We ran r²SCAN+rVV10 on one Xe atom in Si4O5N2 in non-crystalline form (most favorable site in one cell, center to nearest glass atom 3.16 Å before insertion, shortest contact after insertion 3.22 Å for Xe–O, no thermal motion) (remark: a learned potential made the glass) and found that its xenon partial charge from Bader analysis is 0.04 e, its maximum displacement d_max of any glass atom is 0.09 angstrom and its glass strain energy is 0.04 eV.

We ran RPBE on r²SCAN+rVV10 geometries on one W atom on free-standing monolayer 1H-MoTe2 with O in place of one Te of the upper face (remark: the same calculation in r2SCAN+rVV10 missed its lab check) and found that its adsorption energy at the most stable site, relative to the isolated atom (positive = bound) is 4.77 eV and its ΔE at the most stable site, relative to an adatom on the defect-free sheet is -3.70 eV.